DFT results

ordered Ge0.5Si0.5C in P-6m2, hexagonal, gallium dopant on a germanium site, 1-in-9 replacement
functional: r2SCAN+D3(BJ)
remark: doubtful
substitution energy: 1.18 eV

In2GaSb3 (indium gallium antimonide) in P3m1, trigonal, magnesium dopant on a gallium site, 1-in-4 replacement
functional: PET-OMat-S (machine-learned potential)
substitution energy: -0.07 eV

WRuO4 in P-421m, P substituting for O (next to 2 Ru and 1 W), 1 in 16
functional: LDA
remark: doubtful: it includes the strain energy of another functional's geometry
substitution energy: 4.69 eV

Y4P2S3 in P-6m2, hexagonal, iodine dopant on a sulfur site, 1-in-9 replacement
functional: MS2
remark: doubtful: it includes the strain energy of another functional's geometry
substitution energy: 2.66 eV

Janus SnSSe, arsenic dopant on a sulfur site, 1-in-9 replacement
functional: LDA
remark: doubtful: it includes the strain energy of another functional's geometry
substitution energy: 1.48 eV

ordered Mg0.5Zn0.5O in P4/mmm, tetragonal, fluorine dopant on an oxygen site (next to 4 Mg and 2 Zn), 1-in-16 replacement
functional: r²SCAN
remark: doubtful
substitution energy: 1.44 eV

CdTi2SnO6 (cadmium titanium tin oxide) in R3, rhombohedral, antimony dopant on a tin site, 1-in-4 replacement
functional: GGA-PBE
remark: doubtful: it includes the strain energy of another functional's geometry
substitution energy: 1.84 eV

Al2Se3 (dialuminum triselenide) in Cc, monoclinic, tellurium dopant on a selenium site (site 1 of 3), 1-in-18 replacement
functional: PET-OMat-S+D3(BJ) (machine-learned potential)
substitution energy: 0.88 eV

MgCd4ZnTe6 (magnesium cadmium zinc telluride) in Cm, monoclinic, indium dopant on a cadmium site (site 4 of 4), 1-in-12 replacement
functional: r²SCAN
remark: doubtful: it includes the strain energy of another functional's geometry
substitution energy: 1.01 eV

MgCd3S4 in P21/m, P substituting for S (next to 6 Cd), 1 in 16
functional: LAK
remark: doubtful: it includes the strain energy of another functional's geometry
substitution energy: 2.68 eV

indium monoantimonide-I, silicon dopant on an indium site, 1-in-16 replacement
functional: PET-OMat-S (machine-learned potential)
substitution energy: 0.96 eV

ε-indium(II) selenide, mercury dopant on an indium site (site 2 of 2), 1-in-16 replacement
functional: PBE+D3(BJ)
substitution energy: 1.06 eV

antifluorite diiridium phosphide, carbon dopant on a phosphorus site, 1-in-8 replacement
functional: PET-MAD-S 1.6 (machine-learned potential)
substitution energy: 4.74 eV

C15 CaAl2 in Fd-3m, cubic, germanium dopant on an aluminum site, 1-in-16 replacement
functional: PET-MAD-S 1.6 (machine-learned potential)
substitution energy: -0.27 eV

Al2SbAs in P-4m2, Sn substituting for As, 1 in 8
functional: AM05
remark: doubtful: it includes the strain energy of another functional's geometry
substitution energy: 1.68 eV

ordered Hf0.5Zr0.5O2 in I41/a, tetragonal, copper dopant on a zirconium site, 1-in-4 replacement
functional: GGA-PBEsol
substitution energy: 11.45 eV